DFT results

We ran r2SCAN on HSE06 geometries on Ga on N's site in wurtzite GaN (P63mc) (charge +1, spin 3/2, about C3v symmetry, nucleus: Ga with 4 N at 1.96 to 1.97 Å, 3.27 Å from the atom with the most spin) and found that its e²qQ/h for ⁶⁹Ga is 1.09 MHz and its site spin magnetisation (Voronoi-cell integration) is 0.002 electrons.